Calculated properties

r2SCAN gives 7 B atoms per nm² between two MnP-type NiSi(010) crystals (stacking from bottom to top, close-packed rows parallel) (remark: an idealized interface) a net Bader charge per area of the B of -4.2 e/nm².